## 4H-silicon carbide, vacant C site next to a Ga-for-Si substitution (Va_C–Ga_Si), hk configuration, Si(h) and C(k) sites, total magnetic moment 0 μ_B for q = +1 and 1 μ_B for q = 0
HSE06 hybrid DFT results
remark: such values missed their lab check
free-to-bound emission linewidth at 0 K (electron capture in charge state +1): 0.36 eV
FWHM at 0 K of the luminescence from hole capture by a centre of charge 0: 0.40 eV

## β-silicon nitride, Sb-for-N substitution (Sb_N), N site with Si coordination number 3 and average bond distance 1.74 Å, supercell moment 0 μB for charge -2, 1 μB for charge -3
r2SCAN meta-GGA results
remark: it has rearranged away from the named sites; one charge is never the lowest (negative U); such values missed their lab check
FWHM at 0 K of the luminescence from hole capture by a centre of charge -3: 0.47 eV

## HfZrO4 (space group Pc), vacancy of O, on the O site with 2 Hf + 1 Zr neighbours at a mean 2.11 Å, net spin 0 μB at charge +2 and 1 μB at charge +1
HSE06 hybrid DFT results
remark: the host also self-traps holes; such values missed their lab check
FWHM at 0 K of the luminescence from hole capture by a centre of charge +1: 0.50 eV

## monoclinic HfO2 (space group P21/c), Ru on Hf's site, net spin 3 μB at charge +1 and 2 μB at charge 0
DD-r²SCAN results
remark: such values missed their lab check
free-to-bound emission linewidth at 0 K (electron capture in charge state +1): 0.52 eV

## Si (silicon), Sc at an interstitial site (Sc_i), total spin moment of 1 μB in the +2 charge state and 2 μB in the +1 charge state
HISS results
remark: the spin is unsure; such values missed their lab check
free-to-bound emission linewidth at 0 K (electron capture in charge state +2): 0.10 eV
FWHM at 0 K of the luminescence from hole capture by a centre of charge +1: 0.10 eV

## diamond-cubic Ge (space group Fd-3m), Se on Ge's site, net spin 0 μB at charge +2 and 1 μB at charge +1
DD-r²SCAN results
remark: such values missed their lab check
free-to-bound emission linewidth at 0 K (electron capture in charge state +2): 0.05 eV
FWHM at 0 K of the luminescence from hole capture by a centre of charge +1: 0.05 eV

## beta-Ga2O3 (space group C2/m), vacancy of O, on the O site with 3 Ga neighbours at a mean 1.87 Å, net spin 1 μB at charge +1 and 0 μB at charge 0, in a metastable form at charge +1
DD-r²SCAN results
remark: one charge is never the lowest (negative U); such values missed their lab check
free-to-bound emission linewidth at 0 K (electron capture in charge state +1): 0.55 eV

## baddeleyite (zirconia), Rh-for-Zr substitution (Rh_Zr), total spin moment of 1 μB in the 0 charge state and 0 μB in the -1 charge state
HSE06 hybrid DFT results
remark: the host also self-traps holes; such values missed their lab check
FWHM at 0 K of the luminescence from hole capture by a centre of charge -1: 0.50 eV

## C (carbon) (space group Fd-3m, No. 227), vacancy (Va_C), total spin moment of 1 μB in the +1 charge state and 0 μB in the 0 charge state
r2SCAN meta-GGA results
remark: the spin is unsure; may be a broken-symmetry spin state; such values missed their lab check
free-to-bound emission linewidth at 0 K (electron capture in charge state +1): 0.23 eV

## wurtzite GaN (space group P63mc), Ge on N's site, net spin 0 μB at charge +5 and 1 μB at charge +4, in a metastable form at charge +5
DD-r²SCAN results
remark: it has rearranged away from the named sites; the same atoms are lower as another defect; one charge is never the lowest (negative U); an unsure charge correction; such values missed their lab check
free-to-bound emission linewidth at 0 K (electron capture in charge state +5): 0.40 eV

## InGaZnO4 (IGZO) (space group P2/m, No. 10), Co-for-Ga substitution (Co_Ga), cation-ordered cell, M = 4 μB at charge 0, M = 3 μB at charge -1
r2SCAN meta-GGA results
remark: such values missed their lab check
FWHM at 0 K of the luminescence from hole capture by a centre of charge -1: 0.43 eV

## α-quartz silica, Ir-for-Si substitution (Ir_Si), total spin moment of 1 μB in the +2 charge state and 0 μB in the +1 charge state
DD-r²SCAN results
remark: such values missed their lab check
free-to-bound emission linewidth at 0 K (electron capture in charge state +2): 0.56 eV

## alpha-alumina, Ir at an interstitial site (Ir_i), μ_tot(q = +3) = 0 μB, μ_tot(q = +2) = 1 μB, q = +2 in a metastable atomic configuration
HSE06 hybrid DFT results
remark: the same atoms are lower as another defect; such values missed their lab check
FWHM at 0 K of the luminescence from hole capture by a centre of charge +2: 0.80 eV